Computed values

According to r2SCAN+rVV10, RhTb7I12 (space group R-3) has an elastic stiffness constant C11 of 43.7 GPa, an elastic stiffness constant C12 of 13.0 GPa, an elastic stiffness constant C13 of 10.4 GPa, an elastic stiffness constant C33 of 27.0 GPa, an elastic stiffness constant C44 of 14.1 GPa and an elastic stiffness constant C14 of 3.5 GPa.